* (010) SnMgO2 surface (space group P21/m), t_film = 7.0 Å: MACE-MPA-0 (machine-learned potential) surface formation energy 0.64 J/m²
* (001) NaCl-type YAs surface, t_film = 5.8 Å: PBEsol (remark: doubtful) density of states N(E) averaged over approximately EF ± 0.2 eV 0.049 states/eV per atom